Calculated properties

1. NbWS₃Se (P3m1), P at the S position (site 2 of 3), 1-in-12 replacement: PET-OMat-S (machine-learned potential) (remark: doubtful: it includes the strain energy of another functional's geometry) energy of substitution 1.35 eV
2. BeCd₂Te₃ (P3m1), Bi at the Te position (next to 3 Be and 1 Cd), 1-in-12 replacement: SevenNet-0 (machine-learned potential) energy of substitution 1.42 eV
3. In₂Ga₄PSb₅ (Pm), Te at the Sb position (site 2 of 5), 1-in-10 replacement: PBE energy of substitution -0.08 eV
4. Ag3AsO4 (P-43n), Si substituting for As, 1 in 4: PBE energy of substitution -3.39 eV
5. GeBiSbTe4 (R3m), P substituting for Te (next to 3 Bi), 1 in 16: r2SCAN+rVV10 energy of substitution 1.08 eV
6. SiC₇ (P4̄2m), B at the C position (site 1 of 3), (001)-oriented, in-plane biaxial strain of +0.8%, 1 of 28 sites doped: LDA (remark: doubtful: it includes the strain energy of another functional's geometry) energy of substitution 0.34 eV
7. Ta₂VC₃ (C2/m), Pb at the Ta position, 1-in-10 replacement: PBEsol energy of substitution 8.16 eV
8. Ta2NbN3 (P-62m), Sb substituting for Nb, 1 in 6: PBE (remark: doubtful: it includes the strain energy of another functional's geometry) energy of substitution 6.97 eV
9. cubic SrSi₂, Ge at the Si position, 1-in-16 replacement: PET-MAD-S 1.6 (machine-learned potential) energy of substitution -0.09 eV
10. ScGaGeSiO₇ (P1), B at the Ge position, 1-in-4 replacement: r2SCAN+rVV10 energy of substitution 0.49 eV
11. ordered Si₀.₁₂₅Ge₀.₈₇₅ (P4̄3m), C at the Ge position (next to 4 Ge), 1-in-56 replacement: PET-OMat-S (machine-learned potential) energy of substitution 2.23 eV
12. GeSi₃C₃Sn (P3m1), N at the C position (next to 3 Si and 1 Sn), 1-in-12 replacement: PET-OMat-S (machine-learned potential) energy of substitution 0.24 eV
13. Cr3Si-type Nb₃Sb, Ge at the Sb position, 1-in-8 replacement: PET-MAD-S 1.6 (machine-learned potential) energy of substitution 0.14 eV
14. SnSb₂Te₄, Ga at the Sn position in a sheet, 1-in-4 replacement: r2SCAN (remark: doubtful: it includes the strain energy of another functional's geometry) energy of substitution 0.49 eV
15. OsO₂ (P4₂/mnm), N at the O position, 1-in-16 replacement: MACE-MPA-0 (machine-learned potential) (remark: doubtful: it relaxed to a cell whose proportions differ from the given one's by over 8%) energy of substitution 2.54 eV
16. WMoS4 (P-6m2), Cl substituting for S (next to 3 W), 1 in 16: PET-OMat-S (machine-learned potential) (remark: doubtful: it includes the strain energy of another functional's geometry) energy of substitution 0.75 eV
17. Al₂Cu (P3̄m1), Sn at the Al position, 1-in-18 replacement: PET-MAD-S 1.6 (machine-learned potential) energy of substitution 0.98 eV
18. SnSSe (P3m1), Cl at the S position (site 2 of 3), 1-in-12 replacement: LDA (remark: doubtful: it includes the strain energy of another functional's geometry) energy of substitution -0.59 eV
19. Sc₂In₂GaN₅ (R3m), O at the N position (next to 3 In and 3 Sc), 1-in-20 replacement: PBE (remark: doubtful: it includes the strain energy of another functional's geometry) energy of substitution -2.47 eV
20. zinc blende SiC, Bi at the Si position, 1-in-16 replacement: SevenNet-l3i5 (machine-learned potential) energy of substitution 5.02 eV
21. Si₂GeN₄ (P2₁/m), C at the N position (site 2 of 4), 1-in-16 replacement: PBE energy of substitution 3.31 eV
22. MoSnS₄ (P6̄m2), Ta at the Sn position, 1-in-4 replacement: r2SCAN+rVV10 (remark: doubtful: it includes the strain energy of another functional's geometry) energy of substitution -2.53 eV
23. Li₂ZrWO₆ (R3), Mo at the W position, 1-in-4 replacement: BLYP (remark: doubtful: it includes the strain energy of another functional's geometry) energy of substitution 1.23 eV
24. Zn5STe4 (R3m), Ga substituting for Zn (site 2 of 5), 1 in 20: PBEsol energy of substitution 0.75 eV